monoclinic ZrO₂, Sc(Zr), charge +1, spin 1, about C1 symmetry, nucleus: O with 1 Sc at 2.16 Å and 2 Zr at 2.19 to 2.26 Å, with the most spin by HSE (remark: a lower, rearranged state exists) => smallest-magnitude principal value of the ¹⁷O hyperfine tensor 39.6 MHz, intermediate-magnitude principal value of the ¹⁷O hyperfine tensor 39.9 MHz, largest-magnitude principal value of the ¹⁷O hyperfine tensor -146 MHz, core-polarization contribution to the ¹⁷O isotropic hyperfine coupling constant 52.5 MHz
a 6-layer stack of MoS2 in AbA CaC AbA CaC AbA BcB stacking, sites lettered from the bottom, anions in capitals by HSE06 on r2SCAN+rVV10 geometries (remark: not checked against measurements) => calculated E_gap 1.49 eV